{"formula": "rearranged form of amorphous HfO2 with F, then modified (added HF: 6.7 per nm²)", "case": "recoil ejection of HfF5 from the surface, kick along the outward normal to the group HfF5 as a whole with ligands that it shared with its neighbours, which has 2 Hf-F and 3 F-Hf bonds to the surface and whose Hf lies 1.62 Å below the highest atom, 1.19 nm² cell at 0 K, one trajectory after a recoil of 12.83 eV", "xc": "r²SCAN molecular dynamics", "remark": "may be off, as the trajectory didn't conserve energy well; a learned potential made the glass", "largest displacement in the slab (as the HfF5 comes clear) [Å]": 3.50}
{"formula": "OH,H-passivated GaAs(110) (1 OH per outermost Ga, 1 H per outermost As)", "case": "recoil ejection of Ga(OH) from the surface, kick along the outward normal to the group Ga(OH) as a whole, which has 3 Ga-As bonds to the surface and whose Ga lies 1.94 Å below the highest atom, 1.35 nm² cell at 0 K, one trajectory after a recoil of 6.641 eV", "xc": "r²SCAN molecular dynamics", "remark": "may be off, as the trajectory didn't conserve energy well", "largest displacement in the slab (as the Ga(OH) comes clear) [Å]": 1.17}